| crystal | case | functional | remark | vacuum level at the polarization's positive face minus that at its negative face [eV] |
|---|---|---|---|---|
| freestanding ZrO2 membrane with (101) faces and 8 cation layers, derived from the polar oIII polymorph (Pca2_1) | polar axis c, at -1.5% biaxial strain, with 1 × (OH⁻ added on the positive face and H⁺ added on the negative face) per 36 Å² cell | LDA on r2SCAN+rVV10 geometries | not checked against measurements; sensitive to the arrangement of H | -0.08 |
| freestanding HfO2 membrane with (001) faces and 6 cation layers, derived from the polar oIII polymorph (Pca2_1) | polar axis c, with 1 NH3 taken up on each face per 26 Å² cell, faces named by its polarization as cut | r2SCAN+rVV10 | not checked against measurements; the film left that phase as it relaxed, and what it became depends on the search; sensitive to the arrangement of H | 0.00 |
| a free-standing (111) film of 6 cation layers cut from polar orthorhombic (Pca21) Hf0.5Zr0.5O2 | polar axis c, Hf and Zr in alternate planes, 1×2 cell, with 2 × (OH⁻ added on the positive face and H⁺ added on the negative face) per 91 Å² cell | r2SCAN on r2SCAN+rVV10 geometries | not checked against measurements; sensitive to the arrangement of H | 0.64 |